Simulation summary

crystal & symmetry & system & theory & result \\
\hline
SnSrK$_2$S$_4$ & #121 & -1.5% biaxial strain in the (001) plane & HLE16 & mean electronic relative permittivity 3.678; long-wavelength refractive index (mean over directions) 1.918; birefringence (extraordinary less ordinary index) 0.101 \\
BaS$_3$ & #41 & - & vdW-DF3-opt2 & formation energy -1.25 eV per atom \\